{"formula": "AlBNAs", "sg": "P6̄m2, no. 187", "xc": "PBE+D3", "calculated band gap [eV]": 0.64}
{"formula": "CuAu-ordered CuInTe₂", "xc": "PBE+D3", "E − E(I4̄2d) [meV/atom]": 6.05}
{"formula": "Ti₅C₂N₃", "sg": "I4/mmm, no. 139", "xc": "PET-OMat-S (machine-learned potential)", "bulk elastic modulus [GPa]": 251}
{"formula": "Tl₂BiAsSnS₆", "sg": "P3, no. 143", "xc": "DFT-r2SCAN", "density [g/cc]": 5.576, "⟨d_NN⟩ [Å]": 2.555, "lattice parameter a [Å]": 6.817, "unit-cell parameter c [Å]": 7.428, "average distance from the Tl site to its 11 nearest neighbors [Å]": 3.591}
{"formula": "Na₃TaO₈", "sg": "I4̄2m, no. 121", "xc": "DFT (LDA)", "average volume per atom [Å³/atom]": 11.5}
{"formula": "ordered SnZr₀.₅Ti₀.₅O₃", "sg": "Amm2, no. 38", "case": "+1.5% biaxial strain in the (001) plane", "xc": "DFT-r2SCAN", "E(ε) − E(0) [meV/atom]": 4.831, "mean in-plane stress σ_∥ (positive = tensile) [GPa]": 3.936}
{"formula": "W₂Nb₃", "sg": "Fmmm, no. 69", "xc": "DFT (LDA)", "DOS within ~0.2 eV of E_F [states/eV per atom]": 0.805}
{"formula": "L10 CoPt", "xc": "MACE-MPA-0 (machine-learned potential)", "remark": "without LO-TO splitting", "highest optical phonon frequency at Γ [cm⁻¹]": 190}
{"formula": "Sr₃ZrTi₂O₉", "sg": "P4/mmm, no. 123", "case": "-1% biaxial strain in the (110) plane", "xc": "DFT-PBEsol", "E(ε) − E(0) [meV/atom]": 3.034, "mean in-plane stress σ_∥ (positive = tensile) [GPa]": -3.637}
{"formula": "ordered ZnSe₀.₅S₀.₅", "sg": "P4̄m2, no. 115", "case": "+2% biaxial strain in the (001) plane, other dimensions held", "xc": "Stillinger-Weber (force field)", "remark": "without LO-TO splitting", "highest optical phonon frequency at Γ [cm⁻¹]": 424}
{"formula": "Pr₃ZnC", "sg": "Pm3̄m, no. 221", "case": "on the lattice of Pr3CdC", "xc": "DFT-PBE", "calculated band gap [eV]": 0.00}
{"formula": "Ni₂Al", "sg": "P3̄m1, no. 164", "case": "+2% biaxial strain in the (11-20) plane", "xc": "MEAM (force field)", "remark": "doubtful: this method may have relaxed the cell to another structure than the given one", "average volume per atom [Å³/atom]": 11.8}
{"formula": "MgZn₂O₃", "sg": "Cm, no. 8", "case": "+2.4% uniaxial strain along [100]", "xc": "DFT-PBE", "distance from Mg to its farthest first-shell neighbor [Å]": 2.006, "mean lateral strain ε_lat [%]": -0.795}
{"formula": "PbZnSSe", "sg": "P3m1, no. 156", "xc": "DFT-PBE", "m_e* [m_e]": 0.78}
{"formula": "GaGe₂SbS₅", "case": "ultrathin sheet", "xc": "DFT-PBEsol", "remark": "doubtful", "E_vac − E_CBM [eV]": 5.05}
{"formula": "Sc₂PbHfO₆", "sg": "Pmn2₁, no. 31", "xc": "DFT-r2SCAN", "m_e* [m_e]": 2.89}